Simulation summary

formula; space group; functional; result
LaAlSeS; Pm; AM05; volume per atom 22 Å³/atom
Rb2SeI6; Fm-3m; HSE; calculated E_g^dir 1.903 eV
orthorhombic MnOs5V4; Amm2; GGA-PBEsol; volume per atom 13 Å³/atom
tetragonal Cd3Zr2; P4/nmm; MACE-MPA-0 (machine-learned potential); lowest optical phonon frequency at Γ (imaginary shown as negative) 33.55 1/cm
trigonal Ag2GaO4Sb; P-3m1; MACE-MPA-0 (machine-learned potential); compression modulus 101 GPa
orthorhombic ordered Hf0.5Zr0.5Ga; Amm2; r²SCAN; "length of lattice vector a 3.799 Å; lattice parameter b 3.918 Å; c-axis length 10.13 Å; ρ 9.012 g cm⁻³; mean distance to the closest neighbouring atom 2.654 Å"
orthorhombic ordered Cs0.5Rb0.5LiHgTe2; Cmm2; evGW0@PBEsol; calculated band-gap energy 2.9 eV
triclinic AsCl3FRb; P1; SCAN0; calculated E_g^dir 5.771 eV
orthorhombic HfPd2Sb6Ta3; Fmm2; r²SCAN+SOC; "DOS within ~0.4 eV of E_F 0.551 states/eV per atom; ΔE_mix vs. P-4m2 Ta2PdSb3 and P-4m2 Hf2PdSb3 7.117 meV/atom"
tetragonal Al2GeN4Zn; I-42m; r²SCAN; volume per atom 11 Å³/atom
tetragonal Al2GeZr; I4/mmm; r²SCAN; "DOS within ~0.2 eV of E_F 0.379 states/eV per atom; mean Fermi speed 5.392 10⁵ m/s; G_VRH 75.68 GPa; Young's modulus (Voigt–Reuss–Hill average) 185.8 GPa; elastic tensor component C11 211.5 GPa; elastic tensor component C12 110.1 GPa"
rhombohedral Cl3Cs; R-3m; MACE-MPA-0+D3(BJ) (machine-learned potential); "elastic tensor component C11 13.87 GPa; elastic tensor component C12 11.73 GPa; elastic tensor component C13 10.93 GPa; elastic tensor component C33 12.21 GPa; elastic tensor component C44 -0.68 GPa"